Calculated properties

| Crystal | System | Functional | Remark | Result |
|---|---|---|---|---|
| bare (0001)-oriented ruthenium surface | Cl atom (bonded to W) of intact adsorbed WCl5, areal coverage of 0.99 per square nanometer | r²SCAN+rVV10 | at best metastable, as a reacted form is lower | chlorine–tungsten bond length 2.34 Å; vertical distance above the highest heavy atom of the adsorbate-free surface 4.5 Å |
| bare W(110) | Cl atom (in Cl3W; bonded to W) of reacted WCl5 (split into Cl3W (on W) and 2 × Cl (on W)), coverage 0.88 per nm² | r²SCAN+rVV10 | other products may be lower | chlorine–tungsten bond length 2.32 Å; vertical distance above the highest heavy atom of the adsorbate-free surface 4.0 Å |
| bare RuAl(110) | Cl atom (bonded to W, and to Ru of the surface; one of 4 alike) of intact adsorbed WCl5, coverage 1.00 per nm² | r²SCAN+rVV10 | at best metastable, as a reacted form is lower | chlorine–tungsten bond length 2.42 Å; bond length between adsorbate Cl and surface Ru 2.37 Å; vertical distance above the highest heavy atom of the adsorbate-free surface 2.5 Å |